Calculated properties

r²SCAN+rVV10 run on a free-standing (112) film of 6 cation layers cut from anatase (I41/amd) TiO2, with 1 × (O replaced by 2 F) on each face per 29 Å² cell (remark: not checked against measurements; these methods wrongly put other TiO2 phases below rutile) finished: energy relative to the bulk rutile (P42/mnm) phase and free HF and H2O at 0 K = 67.2 meV per cation, energy of the bulk counterpart above bulk rutile (P42/mnm) = -4.3 meV per cation